DFT results

| formula | space group | system | method | remark | result |
|---|---|---|---|---|---|
| (101̄0) trigonal Mg₃RhPt₂ surface | P3̄m1 | slab thickness = 3.8 Å | optPBE-vdW | - | calculated electronic band gap 0.00 eV |
| (101) tetragonal CrAl₄ surface | I4/m | slab thickness = 12.1 Å | r2SCAN+SOC | - | total magnetic moment per atom 0.46 μB/atom |
| monoclinic WSn₃S₄Se₄ | Cm | neutral V_{S} defect (site 2 of 3), 24-atom cell, μi = μi(pure element) | WC | doubtful: it includes the strain energy of another functional's geometry | formation enthalpy 1.84 eV |
| (100) tetragonal Ag₄Cu₃ surface | I4mm | slab thickness = 4.2 Å | DFT (r2SCAN) | - | density of states N(E) averaged over approximately EF ± 0.2 eV 0.275 states/eV per atom |